{"compound": "Ti₄FePt₅", "space_group": "P4/mmm, tetragonal", "method": "r²SCAN", "mean Bader charge (Ti) [e]": 1.52, "mean Bader charge (Fe) [e]": 0.57, "mean Bader charge (Pt) [e]": -1.33}
{"compound": "IrInH₆", "space_group": "C2, monoclinic", "method": "r2SCAN+rVV10 shifted to the HSE06 gap", "refractive index at long wavelengths": 2.20, "electronic permittivity": 4.82, "refractive index at 589 nm": 2.27, "birefringence at long wavelengths": 0.292, "birefringence at 589 nm": 0.338, "Abbe number": 22}
{"compound": "tetragonal spinel LiZnNbO4", "space_group": "P4322", "method": "r²SCAN", "hole mass (in the ab plane) [m_e]": 4.0, "hole mass (along c) [m_e]": 1.9}
{"compound": "Mg4IrPd3", "space_group": "P4/mmm", "method": "r²SCAN", "plasma frequency [eV]": 5.66, "rms Fermi velocity [×10⁵ m/s]": 8.59, "resistivity times mean free path [×10⁻¹⁶ Ω m²]": 14.7, "lowest plasma frequency [eV]": 5.13, "highest plasma frequency [eV]": 5.91, "resistivity times mean free path along best axis [×10⁻¹⁶ Ω m²]": 13.4}
{"compound": "Ac₃CuGa₂O₉", "space_group": "P3̄m1, trigonal", "method": "r²SCAN", "nearest neighbours (Ga–O) [Å]": 1.96, "nearest neighbours (Cu–O) [Å]": 1.98, "nearest neighbours (Ac–O) [Å]": 2.75}
{"compound": "Fr₂La₆N₂Te₇", "space_group": "C2/m, monoclinic", "method": "r2SCAN+rVV10", "formation energy [eV per atom]": -1.80}
{"compound": "Ca2Ni4GaGe3", "space_group": "P-4m2", "method": "r²SCAN", "field gradient Vzz (Ca) [×10²¹ V/m²]": 0.80, "field gradient's asymmetry (Ca)": 0.44, "quadrupole coupling size (Ca) [MHz]": 0.793, "highest NQR line (Ca) [MHz]": 0.167, "field gradient Vzz (Ga) [×10²¹ V/m²]": -4.11, "field gradient's asymmetry (Ga)": 0.00}
{"compound": "LaAgSb₂", "space_group": "P4/nmm, tetragonal", "method": "r2SCAN+rVV10", "states at the Fermi level [per eV per atom]": 0.17}